Q: What does HSE06 give for LaInN$_{2}$ (space group Pnma, orthorhombic)?
A: The net spin moment is 0.00 μB per atom.

Task: estimate the rev-vdW-DF2 result for SrZnPbAs$_{2}$ (space group R$\bar{3}$m, rhombohedral).
Answer: net spin moment 0.00 μB per atom

Q: What does r2SCAN give for Co$_{2}$Rh (space group Cmcm, orthorhombic)?
A: The net spin moment is 1.59 μB per atom.

Q: What does r2SCAN+U give for KCa$_{7}$YCu$_{7}$F$_{32}$ (space group P2, monoclinic) (remark: the magnetic order is undecided)?
A: The net spin moment is 0.02 μB per atom.

Task: estimate the r2SCAN+rVV10 result for PtTe$_{6}$ (space group R$\bar{3}$, rhombohedral).
Answer: net spin moment 0.00 μB per atom

Task: estimate the HSE06 result for CuVO3 (space group C2/m).
Answer: net spin moment 0.00 μB per atom

Task: estimate the HSE06 result for NiCu$_{10}$ZnGe$_{4}$ (space group P2$_{1}$/m, monoclinic).
Answer: net spin moment 0.00 μB per atom

Q: What does r2SCAN give for GaAl$_{3}$O$_{6}$ (space group P2$_{1}$, monoclinic)?
A: The net spin moment is 0.00 μB per atom.